{"compound": "amorphous InGaZnO4 generated with a cooling rate of 270 K/ps", "system": "O atom (bonded to 3 In; 3.15 Å from the defect) at an O vacancy (charge 0; the missing O was bonded to 2 In and 1 Ga; nearest metals Ga at 1.1 Å, In at 2.0 Å, In at 3.0 Å, Zn at 3.2 Å and In at 3.6 Å)", "method": "LAK on r²SCAN geometries", "remark": "such values missed their lab check; a learned potential made the glass; includes a lasting rearrangement of the glass", "C_Q(¹⁷O) [MHz]": 5.41}
{"compound": "amorphous In-Zn mixed oxide with a molar In-to-Zn ratio of 1:1", "system": "In atom (neighbours O at 2.09, 2.09, 2.11, 2.23, 2.29 and 2.59 Å; nearest metal Zn at 2.89 Å; 4.53 Å from the defect) at interstitial H (charge 0; as H on metal; nearest metals Zn at 1.8 Å, Zn at 1.8 Å, Zn at 2.9 Å, Zn at 3.1 Å and In at 3.6 Å)", "method": "LAK on r²SCAN geometries", "remark": "a learned potential made the glass; the isotropic part lacks core polarization; this form is never the stable one in HSE06", "isotropic hyperfine constant A_iso of ¹¹⁵In [MHz]": -24.6, "principal value of A(¹¹⁵In) with the smallest magnitude [MHz]": -23.0, "A_mid(¹¹⁵In) (hyperfine principal value of intermediate magnitude) [MHz]": -25.2, "¹¹⁵In A-tensor principal value (largest by absolute value) [MHz]": -25.6}
{"compound": "reaction Mo(PhEt)* → Mo* + PhEt* on Mo(321)", "system": "PhEt: ethylbenzene", "method": "harmonic transition-state theory on rev-vdW-DF2", "remark": "this method missed its lab check on barriers; the barrier may be too low, as DFT didn't follow the whole path", "decadic logarithm of the forward rate coefficient in s⁻¹ at 200 °C": 3.9, "decadic logarithm of the forward rate coefficient in s⁻¹ at 300 °C": 5.6, "decadic logarithm of the forward rate coefficient in s⁻¹ at 400 °C": 6.7, "log₁₀(k_−1/s⁻¹), reverse step, per site with θ = 1 for each reacting adsorbate, T = 300 °C": 6.6}
{"compound": "reaction MoF5(NH2)(g) + e⁻ → MoF4(NH2)⁻(g) + F(g)", "method": "PBE0-D3(BJ)//ωB97X-D3(BJ)", "remark": "not checked against measurements", "thermochemical threshold Eth(0 K) [eV]": 0.69}
{"compound": "elementary step *SiOC(CF3)(CHC(CF3)(O)) → *hfac + *Si over Ru(0001)", "system": "hfac: hexafluoroacetylacetonate", "method": "RPBE//rev-vdW-DF2", "reaction barrier measured from the adsorbed reactant [eV]": 0.53}
{"compound": "rock-salt magnesia", "system": "F–vacancy defect pair (F_O–v_Mg), net charge -1 e", "method": "r2SCAN", "remark": "such values missed their lab check, which had only other elements; the frozen core may make Mg's shifts 10 to 20% too large", "ΔEB(Mg 2p) relative to the perfect crystal (initial state, mean of 4 atoms 2.4 Å from the defect centre) [eV]": -0.05, "initial-state Mg 2p BE shift vs. pristine bulk (one atom, 3.2 Å from defect center) [eV]": -0.01, "initial-state Mg 2p BE shift vs. pristine bulk (one atom, 3.7 Å from defect center) [eV]": -0.51, "ΔEB(Mg 2p) relative to the perfect crystal (initial state, mean of 2 atoms 4.4 Å from the defect centre) [eV]": -0.60, "initial-state Mg 2p BE shift vs. pristine bulk (one atom, 5.3 Å from defect center) [eV]": -0.65}
{"compound": "epsilon-InNi", "system": "r2SCAN-relaxed structure", "method": "HSE06", "average Fermi velocity [×10⁵ m/s]": 9.68}
{"compound": "gaseous SiCl4(NHMe2)", "system": "name: tetrachloro(dimethylamine)silicon", "method": "ωB97X-D3(BJ)", "ZPE [eV]": 2.851}